Calculated properties

Task: estimate the r2SCAN+rVV10 with HSE06 band edges result for Cd (0001) deposited on C (110) (diamond type).
Answer: electron injection barrier 4.01 eV

Q: What does r2SCAN+rVV10 with HSE06 band edges give for NiAl(110) on LaOCl(001) (matlockite structure)?
A: The electron injection barrier is 2.22 eV.

Task: estimate the r2SCAN with HSE06 band edges result for a ScRu/Ge (100) Schottky junction (remark: this method failed its lab check).
Answer: electron injection barrier 0.25 eV and hole injection barrier 0.40 eV

Q: What does r2SCAN with HSE06 band edges give for Y3Au2 on InGaP2(001) (remark: this method failed its lab check)?
A: The electron injection barrier is 0.30 eV and the hole injection barrier is 1.44 eV.

Task: estimate the r2SCAN+rVV10 with HSE06 band edges result for a Hf2Si (101) [I4/mcm] contact on GaN (10-10) [P6_3mc] (remark: this method failed a lab check: a barrier's change between two metals on one substrate).
Answer: electron injection barrier 0.70 eV and hole injection barrier 2.50 eV

Task: estimate the r2SCAN+rVV10 with HSE06 band edges result for a V (110) [Im-3m] contact on La2O3 (110) [Ia-3] (remark: this method failed a lab check: a barrier's change between two metals on one substrate).
Answer: electron injection barrier 0.74 eV and hole injection barrier 4.17 eV

Task: estimate the r2SCAN with HSE06 band edges result for a NiAs2/H-terminated diamond (100) Schottky junction (remark: this method failed its lab check).
Answer: electron injection barrier 4.96 eV and hole injection barrier 0.34 eV

Q: What does r2SCAN with HSE06 band edges give for a ScSn2/3C-SiC (100) Schottky junction (remark: this method failed its lab check)?
A: The electron injection barrier is 0.39 eV and the hole injection barrier is 1.83 eV.

Q: What does r2SCAN+rVV10 with HSE06 band edges give for Cmcm Pd3S(001) on P63/mmc BN(0001) (remark: this method failed a lab check: a barrier's change between two metals on one substrate)?
A: The electron injection barrier is 2.65 eV and the hole injection barrier is 2.87 eV.

Task: estimate the r2SCAN with HSE06 band edges result for ErPt3 on β-Ga2O3(100) (remark: this method failed its lab check; 4f levels left out).
Answer: electron injection barrier 0.14 eV and hole injection barrier 4.05 eV

Q: What does r2SCAN+rVV10 with HSE06 band edges give for a LaCu2 (10-11) [P6/mmm] contact on La2O2Te (101) [I4/mmm] (remark: this method failed a lab check: a barrier's change between two metals on one substrate)?
A: The electron injection barrier is 0.63 eV and the hole injection barrier is 1.99 eV.

Q: What does r2SCAN with HSE06 band edges give for a PdZn/O-terminated diamond (100) Schottky junction (remark: this method failed its lab check)?
A: The electron injection barrier is 3.13 eV and the hole injection barrier is 2.16 eV.

Q: What does r2SCAN+rVV10 with HSE06 band edges give for a TiAl3 (112) [I4/mmm] contact on BaSnF6 (10-10) [R-3] (remark: this method failed a lab check: a barrier's change between two metals on one substrate)?
A: The electron injection barrier is 1.30 eV and the hole injection barrier is 6.45 eV.

Task: estimate the r²SCAN result for P in place of Si at the interface of NiSi2(111) on Si(111), type B (1.95×10¹⁴ per cm²) (remark: a lone dopant may differ; an idealized interface; this method failed its lab check).
Answer: electron Schottky barrier height 0.11 eV and ΦBp 0.67 eV

Q: What does r2SCAN+rVV10 with HSE06 band edges give for a Sr2Nb5O9 (001) [P4/mmm] contact on Ga2O3 (100) [C2/m] (remark: this method failed a lab check: a barrier's change between two metals on one substrate)?
A: The electron injection barrier is 0.16 eV and the hole injection barrier is 4.00 eV.

Q: What does r2SCAN+rVV10 with HSE06 band edges give for a MoN (10-10) [P6_3mc] contact on V2Se9 (110) [C2/c] (remark: this method failed a lab check: a barrier's change between two metals on one substrate)?
A: The electron injection barrier is 0.53 eV and the hole injection barrier is 1.01 eV.